Q: What does RPBE//rev-vdW-DF2 give for the reaction CH3* → CH2* + H* on Al-terminated γ-TiAl(110) precovered with 10.2 CH3 per nm² (1.37 nm² cell) (remark: the surface itself rearranges; the layer rearranges into a lower form than its reference; the layer has a lower arrangement that the search missed; counts from the reactant's rearranged layer; the top may be too high, as its layer is in a higher form than the reactant's; may include a further rebuilding of the surface)?
A: The activation energy from the adsorbed reactant is 0.68 eV and the E_a of the reverse step, with the products adsorbed apart as the reference is 1.43 eV.